formula & space group & method & calculated E$_g$ (direct) [eV] \\
\hline
O$_{11}$Ta$_2$TiTl$_2$W & C2/c & HSE06 & 2.44 \\